Calculated properties

formula, space group, system, functional, remark, result
"the aqueous cleavage of the Si-O bond of C8H24O4Si4 (SMILES C[Si]1(C)O[Si](C)(C)O[Si:1](C)(C)[O:2][Si](C)(C)O1, between its mapped atoms) by acid hydrolysis with H3O⁺", -, "3 further explicit waters, etchant at 1 mol/L, an alternative to the lowest path found, direct path with no adduct", ωB97M-V/C-PCM//B3LYP-D4, "this method missed its lab check; probably too high, as the hydronium must stay beside the bond", Gibbs energy of activation at 25 °C taken as the largest increase from the reactants or any preceding minimum 102.7 kJ mol⁻¹
"dissociative attachment of a free electron to ZrO2 (gas phase, products ZrO⁻ and O)", -, -, r2SCAN-D4//ωB97X-D3(BJ), not checked against measurements, thermodynamic threshold (T = 0 K) 5.55 eV
gas-phase dissociative ionization e⁻ + TeMe(SH) → TeMe⁺ + SH + 2 e⁻, -, -, B2GP-PLYP-D3(BJ)//ωB97X-D3(BJ), not checked against measurements, thermodynamic threshold (T = 0 K) 10.46 eV
anatase titania, "I4_1/amd, #141", Ag_Ti center, DD-RSH-CAM, less sure for a partly filled d or f shell, (2+/3+) triple donor level above the valence band 0.47 eV; (2+/3+) triple donor level below the conduction band 4.19 eV; (-/2+) transition level above the valence band 1.93 eV; (-/2+) transition level below the conduction band 2.73 eV; (2-/-) double acceptor level above the valence band 2.28 eV; (2-/-) double acceptor level below the conduction band 2.38 eV
H2O adsorbed on α-cristobalite SiO2(101) with 4.9 Si-H per nm², -, "coverage 0.61 per nm², intact", CCSD(T)-corrected RPA+rSE//r2SCAN+rVV10, not checked against measurements, ΔE_ads (negative means binding) -0.22 eV
interstitial H in amorphous In-Ga-Zn oxide (In:Ga:Zn = 2:3:1), -, "174-atom sample no. 1, Fermi level at the conduction band minimum, against ½H2", HSE06, "a learned potential made the glass; the activation energy is too high, to judge by measurements", "E_form,min + E_mig (long-range), charge +1 0.55 eV"
SiIOH(ads) → OH(ads) + SiI(ads) on Si-terminated t-MoSi2(112), -, -, harmonic transition-state theory on RPBE//rev-vdW-DF2, "no saddle, as the path falls straight to the products; further bonds break past the saddle", "200 °C forward rate constant, log10(k/s⁻¹) 11.5; 300 °C forward rate constant, log10(k/s⁻¹) 11.7; 400 °C forward rate constant, log10(k/s⁻¹) 11.9"
amorphous 5:1:6 indium-gallium-zinc oxide, -, "H atom (neighbours Zn at 1.75 Å (which has 3 O), In at 1.89 Å (5 O); nearest O at 2.82 and 2.84 Å) at an O vacancy holding one H (charge +1; as H on metal; the missing O was bonded to 1 In, 1 Ga and 2 Zn; nearest metals Zn at 1.9 Å, In at 2.0 Å, Ga at 2.9 Å, Zn at 3.5 Å and Zn at 3.6 Å)", HSE06 on r2SCAN geometries, "such values missed their lab check, which had only other elements; a learned potential made the glass; includes a lasting rearrangement of the glass", ²H quadrupolar coupling constant (C_Q) 0.058 MHz; quadrupolar asymmetry 0.28
an isolated pair of neutral Ne and Sb atoms, -, "lowest electronic state found, head-on collision, by centre-of-mass energy", scalar-relativistic LDA, not checked against measurements, internuclear separation at closest approach for E = 1 eV 2.208 angstrom; internuclear separation at closest approach for E = 3 eV 1.829 angstrom; internuclear separation at closest approach for E = 10 eV 1.484 angstrom; internuclear separation at closest approach for E = 30 eV 1.229 angstrom; internuclear separation at closest approach for E = 100 eV 0.972 angstrom; internuclear separation at closest approach for E = 300 eV 0.729 angstrom
iridium, "Fm-3m, #225", "unsupported (110) film with a thickness of 0.68 nm, made, slab of 5 atomic layers, ordered F adlayer (9.5 atoms/nm²) on the top surface", RPBE on rescaled r2SCAN geometries, functionals differ widely on its moments, density of states at the Fermi energy per conductor atom 1.62 states/(eV atom)
the reaction CH2CH2I* → C2H4* + I* on Ni(111), -, -, rev-vdW-DF2, not checked against measurements, "energy change of the surface reaction, each species adsorbed on its own -2.23 eV"
atomic Si adlayer on Co/Si-terminated CoSi2(110), -, simulation cell of 1.21 nm² in the surface plane, RPBE//rev-vdW-DF2, not checked against measurements, "average formation energy per adsorbed species at 0.8 per square nanometre, relative to SiH4 and H2 in the gas phase -0.07 eV; average formation energy per adsorbed species at 12.4 per square nanometre, relative to SiH4 and H2 in the gas phase -0.11 eV; average formation energy per adsorbed species at 14.8 per square nanometre, relative to SiH4 and H2 in the gas phase -0.10 eV"